Computed values

Cl on an Al site at the Σ5 (310)[001] symmetric tilt grain boundary of θ-phase CuAl2, substitutional at an Al site 2.5 Å from the GB plane, one solute per 0.91 nm² by DFT (r2SCAN) (remark: not checked against measurements; the solute relaxes over 1 Å off that site) => segregation energy from a substitutional site in bulk CuAl2 (negative if bound) -0.13 eV